{"formula": "VAu2Sb", "sg": "P-1", "xc": "r2SCAN+rVV10", "formation energy [eV per atom]": -0.07}
{"formula": "MnIrAs", "sg": "F-43m", "xc": "DFT-r2SCAN", "formation energy [eV per atom]": -0.36}
{"formula": "rocksalt MgSe", "case": "without spin polarization", "xc": "DFT-r2SCAN", "formation energy [eV per atom]": -1.46, "expt.": "MgSe (NaCl type (B1), Fm-3m): formation enthalpy = -272 kJ/mol (298 K)"}
{"formula": "NbNiAg3O5", "sg": "P-1", "xc": "r2SCAN+U", "formation energy [eV per atom]": -1.40}
{"formula": "AlNbMn2", "sg": "Fm-3m", "xc": "DFT-r2SCAN", "formation energy [eV per atom]": -0.23}
{"formula": "Ti5NiP2S4", "sg": "Pmma", "xc": "DFT-PBEsol", "formation energy [eV per atom]": -1.34}
{"formula": "CaC2As2", "sg": "P-1", "xc": "DFT-r2SCAN", "formation energy [eV per atom]": -0.46}
{"formula": "Mn3CoNi2", "sg": "R32", "xc": "DFT-r2SCAN", "formation energy [eV per atom]": -0.01}
{"formula": "Cd5MnO11H7F2", "sg": "P3m1", "xc": "r2SCAN+rVV10", "formation energy [eV per atom]": -1.30}
{"formula": "AlIn5Nb", "sg": "Pmm2", "xc": "DFT-r2SCAN", "formation energy [eV per atom]": -0.07}
{"formula": "RuGaO3", "sg": "P2/c", "xc": "DFT-r2SCAN", "formation energy [eV per atom]": -1.47}
{"formula": "TiRh4Sc3Te4", "sg": "P-43m", "xc": "DFT-r2SCAN", "formation energy [eV per atom]": -1.05}
{"formula": "MnSiN2", "sg": "I-42d", "xc": "DFT-r2SCAN", "formation energy [eV per atom]": -1.05}
{"formula": "OsYO4", "sg": "P-1", "xc": "DFT-HSE06", "formation energy [eV per atom]": -2.17}
{"formula": "Ag3ScZrTe5", "sg": "Cm", "xc": "r2SCAN+rVV10", "formation energy [eV per atom]": -0.64}
{"formula": "MgSi2Se5", "sg": "C2/m", "xc": "r2SCAN+rVV10", "formation energy [eV per atom]": -0.71}
{"formula": "NiCu2O3", "sg": "P-1", "xc": "r2SCAN+U", "formation energy [eV per atom]": -0.94}
{"formula": "Zr3ScN5", "sg": "P-1", "xc": "DFT-r2SCAN", "formation energy [eV per atom]": -1.88}
{"formula": "SnTi2O5", "sg": "P21/c", "xc": "r2SCAN+rVV10", "formation energy [eV per atom]": -2.88}
{"formula": "VSr5Sb4", "sg": "C2", "xc": "DFT-r2SCAN", "formation energy [eV per atom]": -1.06}
{"formula": "AlCo2W3", "sg": "Fd-3m", "xc": "DFT-r2SCAN", "formation energy [eV per atom]": 0.06}
{"formula": "Ni3CaSe4", "sg": "Imm2", "xc": "DFT-r2SCAN", "formation energy [eV per atom]": -0.80}
{"formula": "La2Yb2Te5", "sg": "P21/m", "xc": "r2SCAN+rVV10", "formation energy [eV per atom]": -1.82}
{"formula": "VCu2O5", "sg": "P-1", "xc": "DFT-HSE06", "formation energy [eV per atom]": -1.31}